First-principles data

Q: What does OFR2 give for IrRh (space group P4/mmm, tetragonal)?
A: The average DOS within approximately ±0.4 eV of the Fermi level is 1.183 states/eV per atom.